First-principles data

- Fe6Co (11-20) [R-3, rhombohedral], film thickness 5.2 Å: GGA-PBEsol density of states within about 0.2 eV of the Fermi level 1.080 states/eV per atom, spin polarisation near the Fermi level -48.40 %, largest spin moment on one atom 2.791 μB
- Zr4InN2 [Cmcm, orthorhombic], zinc at the indium position (ZnIn), 1 out of 4: r²SCAN density of states within about 0.4 eV of the Fermi level 0.362 states/eV per atom
- Hf2ZnC [P6_3/mmc, hexagonal], phosphorus at the carbon position (PC), 1 out of 8: optPBE-vdW density of states within about 0.4 eV of the Fermi level 0.606 states/eV per atom
- RbNa2AuO2 [Pnnm], (100) surface, 11.2 Å film: GGA-PBEsol ionization potential 3.36 eV
- SrPt2In3 (110) [Cmcm, orthorhombic], film thickness 6.7 Å: PET-MAD-S 1.6 (machine-learned potential) surface energy 0.77 J/m²
- gamma-MoC [P-6m2], Pb substituting for Mo, 1 in 18: MS-B86bl density of states within about 0.4 eV of the Fermi level 0.270 states/eV per atom
- Pb3SeTe2 (010) [Pmmn, orthorhombic], film thickness 12.7 Å: HSE ionization potential 4.80 eV
- NaBiHf2O6 [R3, rhombohedral]: DD-r2SCANH theoretical widest gap near the Fermi level 5.398 eV, theoretical gap between filled and empty levels 5.398 eV
- La3PdSn3Ge2 [P-62m, hexagonal]: GGA-PBEsol (remark: without LO-TO splitting) top optical phonon 170 cm⁻¹
- V4Co5Sb5 [I-4], neutral Sb-on-V antisite, 28-atom cell, from the pure elements: SevenNet-0 (machine-learned potential) defect formation energy 0.68 eV
- hexagonal Rb2GeF6 [P6_3mc, hexagonal], neutral germanium vacancy (VGe), supercell size: 36 atoms, reference: pure elements: r²SCAN (remark: doubtful: the cell, or its vacuum, may be too small for this result) defect formation energy 15.45 eV
- Cd4HgSeTe4 (100) [Imm2, orthorhombic], film thickness 6.8 Å: HSEsol electron affinity 3.80 eV